Calculated properties

Compound; System; Functional; Remark; Result
TiF4 on clean Mo(110); coverage 0.89 per nm², intact; vdW-DF2; the same calculation in r2SCAN+rVV10 missed its lab check; electronic adsorption energy ΔE_ads, exothermic negative -1.44 eV
amorphous SiO2 with 4.1 OH/nm²; "reaction O-H* + Hf(NMe2)4 → O-Hf(NMe2)3* + HNMe2 (Hf(NMe2)4 = tetrakis(dimethylamido)hafnium) at a full inhibitor layer of 1,3-dimethylimidazol-2-ylidene (bound by IMe + H* → C5H9N2*; 0.7 per nm²), 1.45 nm² cell, gas at 10 Pa"; transition-state theory on ωB97M-V//r²SCAN+rVV10; "not checked against measurements; from a constrained structure, not a true saddle; one patch of a glass that a learned potential made; the slab has a lower form; with estimated vibrations"; "Arrhenius parameter Ea for the rate constant from the adsorbed state at 250 °C 0.53 eV; log10 of the rate constant from the adsorbed state in s⁻¹ at 250 °C 8.0; log10 of the backward rate constant (s⁻¹) at 250 °C -2.2; log10 of the reactive sticking probability at 250 °C -1.3"
the intermediate in the aqueous cleavage of the Ge-Ge bond of GeH2(GeH3)-GeH3 (a cluster model of germanium) by water (helped by F⁻); "3 further explicit waters, etchant at 1 mol/L, direct path with no adduct; at this point: with the bond broken and a new group on the center"; B3LYP-D4/C-PCM; -; "Ge(central)–Ge(leaving) bond length 4.196 Å; Ge–O distance to the incoming group 1.840 Å; new bond–leaving group bond angle 89 degrees"
SiH3(NMe2) adsorbed on a free monolayer of MoS2, with one top S in 16 missing; coverage 0.72 per nm², intact; r²SCAN+rVV10; -; "adsorbate charge state from Bader charge analysis (net charge, electron gain negative) 0.03 e; vacuum-level change caused by the adsorbate -0.20 eV"